formula & symmetry & functional & average DOS within approximately ±0.2 eV of the Fermi level [states/eV per atom] \\
\hline
trigonal Ti$_2$ZrSSe$_5$ & P3m1, no. 156 & TM & 0.199 \\